Computed values

We ran HSE on the titanium arsenide(001) surface (space group P213, no. 198) (12.5 Å thin film) and found that its density of states within about 0.4 eV of the Fermi level is 0.381 states/eV per atom. We ran HSEsol on Co incorporated on the Nb sublattice in niobium monoxide (space group Pm-3m, no. 221) (substitution level 1/12) and found that its density of states within about 0.4 eV of the Fermi level is 0.259 states/eV per atom, its spin polarisation near the Fermi level is 9.62 %, its net spin moment of the cell is 2.543 μB and its largest spin moment on one atom is 2.124 μB. When Au2CuSn3 (space group P21/m) is calculated with HSE, the density of states within about 0.4 eV of the Fermi level is 0.308 states/eV per atom. When a neutral Al vacancy defect in Al3Ge2Mg3Zn (space group P31m, no. 157) (27 atoms per supercell) is calculated with r2SCAN+SOC, the density of states within about 0.4 eV of the Fermi level is 0.248 states/eV per atom.